## La4NiTe4 (P-43m)
r2SCAN results
energy of formation: -1.6 eV per atom